First-principles data

| compound | space group | case | theory | remark | calculated energy gap of the photodiode's absorbing layer [eV] |
|---|---|---|---|---|---|
| silicon(IV) sulfide (SiS2) | P4_2/mcm, #132 | wavelength: 248, thickness: 2000, diameter: 50, bias: 3, gap: HSE06, bands: semilocal, shift: 0.05 | HSE06, with a shift set by hand | with an input set by hand | 4.26 |
| germanous oxide (GeO) | P2_12_12_1, #19 | - | HSE06, with r2SCAN's spin-orbit correction | - | 1.63 |